DFT results

| Formula | Space group | Case | Theory | Average Mössbauer isomer shift (IS) referenced to InSb [mm/s] |
|---|---|---|---|---|
| tetragonal Ca6Sb3O2 | I4/mmm | antimony-121 Mössbauer spectra | r2SCAN+rVV10 | 1.31 |